compound & symmetry & system & theory & density of states within about 0.4 eV of the Fermi level [states/eV per atom] \\
\hline
rhombohedral YPt₄GaAl₂ & R3̄m & neutral yttrium monovacancy, 32-atom simulation cell & rev-vdW-DF2 & 0.338 \\